Computed values

Crystal  Symmetry  Case  Functional  Result
Ta$_4$HfNbC$_2$N$_4$  P3m1  -  MACE-MPA-0 (machine-learned potential)  stiffness matrix element C44 70.71 GPa
Zn$_3$CdTe$_4$  P-43m  -  DFT (PBEsol)  density ρ 5.814 g/cc; ⟨d$_{NN}$⟩ 2.653 Å; lattice parameter a 6.161 Å; average of the 4 shortest interatomic distances from the Zn site 2.636 Å
PdCuAuSn  Pmm2  (100) biaxial strain, ε = -1.2%  r2SCAN+rVV10  density of states within about 0.2 eV of the Fermi energy 0.336 states/eV per atom
Co$_2$Ni$_2$Cu$_4$Al$_7$  P3m1  (0001) biaxial strain, ε = -1.2%  MACE-MPA-0 (machine-learned potential)  average volume per atom 13.9 Å³ per atom
Cs$_2$SeBr$_6$  Fm-3m  uniaxially strained by +2.4% along [111], zero transverse strain  HSE06@PBE  calculated band gap 2.56 eV
HfSnO$_4$  Pmma  (100) biaxial strain, ε = -4.5%  r2SCAN meta-GGA  average volume per atom 19.1 Å³ per atom
Sr$_4$V$_3$RuO$_{12}$  Im-3m  -  r2SCAN meta-GGA  maximum atom-resolved spin moment 1.120 μB
KLaZrTiO6  P2/m  -  HSE06 hybrid DFT  calculated band gap 3.57 eV